First-principles data

Crystal & Case & Method & Remark & Bader charge of the attacked Mg [e] & Bader charge of the leaving O [e] & Bader charge of the molecule's N [e] & Bader charge of the transferred H [e] \\
\hline
amorphous CaMgSi2O6 & reaction Mg-O + NH3 → Mg-NH2 + H-O of one molecule with one Mg-O bond, at one 2.01 Å bond picked for a low transition state, with the attacked Mg bonded to 4 O, and the leaving O to 1 Si, 2 Mg and 1 Ca at angles of 87°, 113° and 126° to the bond, in the product & r2SCAN+rVV10 & a learned potential made the glass; other bonds change too & 1.68 & -1.54 & -1.51 & 0.66 \\